First-principles data

tetragonal SnCdCs2O4 [I-4, no. 82]
functional: r2SCAN
volume: 21 Å³ per atom